DFT results

FrH (Fm-3m)
functional: r2SCAN+rVV10
formation energy from the elements: -0.23 eV per atom

Ca<sub>6</sub>N<sub>2</sub>SeSi (Imm2, orthorhombic)
functional: hybrid DFT (HSE06)
formation energy from the elements: -1.02 eV per atom

AtBiTe (P-3m1, trigonal)
functional: rev-vdW-DF2
formation energy from the elements: -0.29 eV per atom

Na2LiSb (P63/mmc)
functional: DFT-PBE
formation energy from the elements: -0.51 eV per atom

BaBr<sub>6</sub>O<sub>2</sub>U (P-1, triclinic)
functional: DFT (r2SCAN)
formation energy from the elements: -1.95 eV per atom

BiCdIO<sub>2</sub> (Cmcm, orthorhombic)
functional: r2SCAN+rVV10
formation energy from the elements: -1.16 eV per atom

AuGa (P2<sub>1</sub>3, cubic)
functional: DFT (r2SCAN)
formation energy from the elements: -0.12 eV per atom

RhSiS (P21/c)
functional: DFT (r2SCAN)
formation energy from the elements: -0.63 eV per atom

La<sub>6</sub>MoO<sub>12</sub> (R-3, rhombohedral)
functional: DFT (r2SCAN)
formation energy from the elements: -3.44 eV per atom

CoLuNi<sub>3</sub>P<sub>2</sub> (Pmn2<sub>1</sub>, orthorhombic)
functional: DFT (r2SCAN)
formation energy from the elements: -0.81 eV per atom

MoPZr (P-62m, hexagonal)
functional: DFT (r2SCAN)
formation energy from the elements: -1.07 eV per atom

Br<sub>4</sub>LiMn (P2<sub>1</sub>/c, monoclinic)
functional: r2SCAN+U
formation energy from the elements: -1.13 eV per atom

InTi<sub>3</sub> (Pm-3m, cubic)
functional: DFT (r2SCAN)
formation energy from the elements: -0.19 eV per atom

ordered YMg<sub>0.5</sub>Zn<sub>0.5</sub>Sn (Immm, orthorhombic)
functional: DFT (r2SCAN)
formation energy from the elements: -0.63 eV per atom

SrSb2SeF (Cmcm)
functional: rev-vdW-DF2
formation energy from the elements: -1.62 eV per atom

Ba<sub>3</sub>HMoN<sub>3</sub> (P-6m2, hexagonal)
functional: hybrid DFT (HSE06)
formation energy from the elements: -0.51 eV per atom